First-principles data

According to rVV10, C₂H₆Hg₂O₆S₂ (C2/c, monoclinic) (remark: doubtful) has a harmonic mean of the directional hole effective masses of 1.209 m_e. According to r2SCAN+D3(BJ), Hf2PtS2Se4 (Cm) (-2% uniaxial strain along [001]) (remark: doubtful) has a harmonic mean of the directional hole effective masses of 0.425 m_e. At the SCAN level, ordered In₀.₅Al₁.₅BN₃ (P3m1, trigonal) (under 10 GPa) shows a harmonic mean of the directional hole effective masses of 0.979 m_e. At the PBEsol level, Hg1 Pb4 S5 (R-3m, rhombohedral) shows a harmonic mean of the directional hole effective masses of 0.346 m_e. At the OFR2 level, KLuO2 (P63/mmc) shows a harmonic mean of the directional hole effective masses of 1.280 m_e. According to LDA, C₁₀H₅ClF₂As₂OS (P-1, triclinic) has a harmonic mean of the directional hole effective masses of 2.992 m_e. At the r2SCAN level, Ag3 F7 Ti1 (R3m, rhombohedral) (remark: doubtful) shows a harmonic mean of the directional hole effective masses of 3.655 m_e. At the PBEsol level, Ba1 Ge1 O6 Te1 (P-6c2, hexagonal) shows a harmonic mean of the directional hole effective masses of 1.683 m_e. At the HSE06 level, Ge1 O2 (P2₁, monoclinic) (remark: doubtful) shows a harmonic mean of the directional hole effective masses of 4.217 m_e. At the PBEsol level, Ca1 Mg5 Se6 (C2/m, monoclinic) (-0.8% equibiaxial strain in (100)) shows a harmonic mean of the directional hole effective masses of 0.367 m_e, an elastic strain energy of 1.122 meV atom⁻¹ and an average in-plane stress (tensile positive) of -1.041 GPa. According to mBJ, Al4PAsSb2 (Cm) (+3% uniaxial strain along [001], other dimensions held) (remark: doubtful) has a harmonic mean of the directional hole effective masses of 0.283 m_e. According to mBJ, ordered Mg₀.₂₅Cd₀.₂₅Zn₀.₂₅Hg₀.₂₅Te (Pmm2, orthorhombic) (ε_[010] = +2%, uniaxial) has a harmonic mean of the directional hole effective masses of 0.342 m_e. According to PBEsol, Hg1 Mg2 Se2 Te1 (Cmc2₁, orthorhombic) has a harmonic mean of the directional hole effective masses of 0.334 m_e. At the HSE06+D3(BJ) level, C₁₄H₆Br₂O₂ (P-1, triclinic) (remark: doubtful) shows a harmonic mean of the directional hole effective masses of 5.962 m_e. According to rVV10, C₁₆H₆Cl₂N₄ (P2₁/c, monoclinic) (under 3 GPa) has a harmonic mean of the directional hole effective masses of 1.980 m_e. At the BLYP level, F1 Nb1 O3 Tl2 (I4mm, tetragonal) shows a harmonic mean of the directional hole effective masses of 1.748 m_e.